DFT results

amorphous InGaZnO4 containing an O_i defect, site forming a peroxide in charge state 0, one O bonded to Ga (1.94 Å) and In (2.21 Å), the other to In (2.10 Å) and Zn (2.17 Å) by HISS (remark: a learned potential made the glass; not checked against measurements, and a related check on crystals missed; a single hole may be bound too weakly; one site in one model) => correlation energy U -1.11 eV